Task: estimate the r2SCAN+rVV10 result for SrF2(110) grown on KCl(100).
Answer: ideal work of separation 0.320 J m-2, minimum distance across the interface d_min 2.72 Å and interfacial dipole energy -0.440 eV